DFT results

When MoO2Cl adsorbed on Si-terminated hexagonal MoSi2(10-11) is calculated with detailed balance with unit sticking on RPBE//rev-vdW-DF2 (remark: the same calculation in rev-vdW-DF2 missed its lab check on binding energies), the lg(k_des/s⁻¹) at T = 200 °C is -14.6, the lg(k_des/s⁻¹) at T = 300 °C is -8.8 and the lg(k_des/s⁻¹) at T = 400 °C is -4.7.
When CO adsorbed on Pt(111) is calculated with detailed balance with unit sticking on rev-vdW-DF2 (remark: this method missed its lab check on binding energies), the lg(k_des/s⁻¹) at T = 200 °C is -3.7, the lg(k_des/s⁻¹) at T = 300 °C is -0.2 and the lg(k_des/s⁻¹) at T = 400 °C is 2.2.
We ran detailed balance with unit sticking on r2SCAN+rVV10//rev-vdW-DF2 on RuF₃/Ru(0001) (remark: the same calculation in rev-vdW-DF2 missed its lab check on binding energies; some starts fell apart, so it may be short-lived) and found that its lg(k_des/s⁻¹) at T = 200 °C is -28.4, its lg(k_des/s⁻¹) at T = 300 °C is -20.2 and its lg(k_des/s⁻¹) at T = 400 °C is -14.4.
When BCl3 adsorbed on Mo(321) is calculated with detailed balance with unit sticking on r2SCAN+rVV10//rev-vdW-DF2 (remark: the same calculation in rev-vdW-DF2 missed its lab check on binding energies; some starts fell apart, so it may be short-lived), the lg(k_des/s⁻¹) at T = 200 °C is -11.4, the lg(k_des/s⁻¹) at T = 300 °C is -6.6 and the lg(k_des/s⁻¹) at T = 400 °C is -3.3.
We ran detailed balance with unit sticking on optB88-vdW//rev-vdW-DF2 on SiClI₃ on CsCl-structured RuSi(110), mixed Ru/Si termination (remark: the same calculation in rev-vdW-DF2 missed its lab check on binding energies; some starts fell apart, so it may be short-lived) and found that its lg(k_des/s⁻¹) at T = 200 °C is 4.7, its lg(k_des/s⁻¹) at T = 300 °C is 6.8 and its lg(k_des/s⁻¹) at T = 400 °C is 8.3.
We ran detailed balance with unit sticking on RPBE//rev-vdW-DF2 on AlHI₂ on Al/Rh-terminated RhAl(110) (remark: the same calculation in rev-vdW-DF2 missed its lab check on binding energies; a bond is so stretched that an adsorbate may be little more than its pieces; some starts fell apart, so it may be short-lived) and found that its lg(k_des/s⁻¹) at T = 200 °C is -1.7, its lg(k_des/s⁻¹) at T = 300 °C is 1.5 and its lg(k_des/s⁻¹) at T = 400 °C is 3.7.
When CH₃C(CH₂)OH/Ir(211) is calculated with detailed balance with unit sticking on RPBE//rev-vdW-DF2 (remark: the same calculation in rev-vdW-DF2 missed its lab check on binding energies), the lg(k_des/s⁻¹) at T = 200 °C is 7.8, the lg(k_des/s⁻¹) at T = 300 °C is 9.5 and the lg(k_des/s⁻¹) at T = 400 °C is 10.7.
We ran detailed balance with unit sticking on optB88-vdW//rev-vdW-DF2 on SiI3N(C(CH3)(NCH(CH3)2))(CH(CH3)2) adsorbed on Ni-terminated δ-Ni2Si(100) (axes b < a < c) (remark: the same calculation in rev-vdW-DF2 missed its lab check on binding energies; a lower, chelated state may have been missed) and found that its lg(k_des/s⁻¹) at T = 200 °C is -1.7, its lg(k_des/s⁻¹) at T = 300 °C is 2.1 and its lg(k_des/s⁻¹) at T = 400 °C is 4.7.
We ran detailed balance with unit sticking on r2SCAN+rVV10//rev-vdW-DF2 on SiHI₃ adsorbed on the Si-terminated TiSi(210) surface (b < c < a) (remark: the same calculation in rev-vdW-DF2 missed its lab check on binding energies; an adsorbate has partly split; some starts fell apart, so it may be short-lived) and found that its lg(k_des/s⁻¹) at T = 200 °C is -4.6, its lg(k_des/s⁻¹) at T = 300 °C is -0.9 and its lg(k_des/s⁻¹) at T = 400 °C is 1.6.
When N(CH₃)₃ on the Al-terminated (110) surface of Al₃Ta is calculated with detailed balance with unit sticking on rev-vdW-DF2 (remark: this method missed its lab check on binding energies), the lg(k_des/s⁻¹) at T = 200 °C is 6.2, the lg(k_des/s⁻¹) at T = 300 °C is 7.9 and the lg(k_des/s⁻¹) at T = 400 °C is 9.1.
We ran detailed balance with unit sticking on RPBE//rev-vdW-DF2 on AlHCl₂/Rh(111) (remark: the same calculation in rev-vdW-DF2 missed its lab check on binding energies) and found that its lg(k_des/s⁻¹) at T = 200 °C is -3.4, its lg(k_des/s⁻¹) at T = 300 °C is 0.0 and its lg(k_des/s⁻¹) at T = 400 °C is 2.4.
We ran detailed balance with unit sticking on r2SCAN+rVV10//rev-vdW-DF2 on TiF₄ adsorbed at the Al-terminated γ-TiAl(110) surface (remark: the same calculation in rev-vdW-DF2 missed its lab check on binding energies; the slab's lower magnetic state isn't used) and found that its lg(k_des/s⁻¹) at T = 200 °C is -12.5, its lg(k_des/s⁻¹) at T = 300 °C is -7.2 and its lg(k_des/s⁻¹) at T = 400 °C is -3.6.
We ran detailed balance with unit sticking on r2SCAN+rVV10//rev-vdW-DF2 on Al(CH₂CHCH₂)(CH₃)₂ on Al/Ir-terminated IrAl(110) (remark: the same calculation in rev-vdW-DF2 missed its lab check on binding energies; some starts fell apart, so it may be short-lived) and found that its lg(k_des/s⁻¹) at T = 200 °C is -13.8, its lg(k_des/s⁻¹) at T = 300 °C is -7.9 and its lg(k_des/s⁻¹) at T = 400 °C is -3.8.
We ran detailed balance with unit sticking on optB88-vdW//rev-vdW-DF2 on SiF₂ on Ni/Si-terminated NiSi(111) (remark: the same calculation in rev-vdW-DF2 missed its lab check on binding energies; some starts fell apart, so it may be short-lived) and found that its lg(k_des/s⁻¹) at T = 200 °C is -4.3, its lg(k_des/s⁻¹) at T = 300 °C is -0.6 and its lg(k_des/s⁻¹) at T = 400 °C is 1.9.
When AlBr2I adsorbed on Al-terminated Al3Ti(110) is calculated with detailed balance with unit sticking on RPBE//rev-vdW-DF2 (remark: the same calculation in rev-vdW-DF2 missed its lab check on binding energies), the lg(k_des/s⁻¹) at T = 200 °C is 4.3, the lg(k_des/s⁻¹) at T = 300 °C is 6.5 and the lg(k_des/s⁻¹) at T = 400 °C is 8.0.
We ran detailed balance with unit sticking on RPBE//rev-vdW-DF2 on SiCl2 adsorbed on Si-terminated IrSi(011) (axes b < a < c) (remark: the same calculation in rev-vdW-DF2 missed its lab check on binding energies; some starts fell apart, so it may be short-lived) and found that its lg(k_des/s⁻¹) at T = 200 °C is -5.9, its lg(k_des/s⁻¹) at T = 300 °C is -1.9 and its lg(k_des/s⁻¹) at T = 400 °C is 0.9.
We ran detailed balance with unit sticking on optB88-vdW//rev-vdW-DF2 on cyclopentadiene adsorbed on Co/Si-terminated CoSi₂(110) (remark: the same calculation in rev-vdW-DF2 missed its lab check on binding energies) and found that its lg(k_des/s⁻¹) at T = 200 °C is 3.2, its lg(k_des/s⁻¹) at T = 300 °C is 5.8 and its lg(k_des/s⁻¹) at T = 400 °C is 7.7.
When Mo(N(CH3)2)4 adsorbed on Mo/N-terminated β-Mo2N(001) is calculated with detailed balance with unit sticking on rev-vdW-DF2 (remark: this method missed its lab check on binding energies), the lg(k_des/s⁻¹) at T = 200 °C is -19.6, the lg(k_des/s⁻¹) at T = 300 °C is -12.2 and the lg(k_des/s⁻¹) at T = 400 °C is -7.1.
When Al(N(CH₃)₂)F₂ adsorbed on Al/Co-terminated CoAl(110) is calculated with detailed balance with unit sticking on RPBE//rev-vdW-DF2 (remark: the same calculation in rev-vdW-DF2 missed its lab check on binding energies), the lg(k_des/s⁻¹) at T = 200 °C is 7.2, the lg(k_des/s⁻¹) at T = 300 °C is 9.1 and the lg(k_des/s⁻¹) at T = 400 °C is 10.4.
When CH₃NCH₂ on Si/Ti-terminated Ti₅Si₃(0001) is calculated with detailed balance with unit sticking on r2SCAN+rVV10//rev-vdW-DF2 (remark: the same calculation in rev-vdW-DF2 missed its lab check on binding energies; run without spin, with rev-vdW-DF2's change with spin added; the program warned about an electronic state), the lg(k_des/s⁻¹) at T = 200 °C is -14.1, the lg(k_des/s⁻¹) at T = 300 °C is -8.5 and the lg(k_des/s⁻¹) at T = 400 °C is -4.6.
We ran detailed balance with unit sticking on RPBE//rev-vdW-DF2 on atomic Br adsorbed on Si-terminated C54-TiSi2(111) (remark: the same calculation in rev-vdW-DF2 missed its lab check on binding energies) and found that its lg(k_des/s⁻¹) at T = 200 °C is -11.4, its lg(k_des/s⁻¹) at T = 300 °C is -7.0 and its lg(k_des/s⁻¹) at T = 400 °C is -3.9.
We ran detailed balance with unit sticking on optB88-vdW//rev-vdW-DF2 on SiClI₃ on Co/Si-terminated CoSi(100) (remark: the same calculation in rev-vdW-DF2 missed its lab check on binding energies; an adsorbate has partly split) and found that its lg(k_des/s⁻¹) at T = 200 °C is -13.2, its lg(k_des/s⁻¹) at T = 300 °C is -7.9 and its lg(k_des/s⁻¹) at T = 400 °C is -4.3.
We ran detailed balance with unit sticking on optB88-vdW//rev-vdW-DF2 on cyclo[CH₂CH₂CH₂CH₂CH₂](ads) on NiSi₂(111), Si-terminated (remark: the same calculation in rev-vdW-DF2 missed its lab check on binding energies) and found that its lg(k_des/s⁻¹) at T = 200 °C is 11.0, its lg(k_des/s⁻¹) at T = 300 °C is 11.7 and its lg(k_des/s⁻¹) at T = 400 °C is 12.2.
When HCl adsorbed on Si-terminated Mo5Si3(110) is calculated with detailed balance with unit sticking on r2SCAN+rVV10//rev-vdW-DF2 (remark: the same calculation in rev-vdW-DF2 missed its lab check on binding energies), the lg(k_des/s⁻¹) at T = 200 °C is 11.7, the lg(k_des/s⁻¹) at T = 300 °C is 12.0 and the lg(k_des/s⁻¹) at T = 400 °C is 12.2.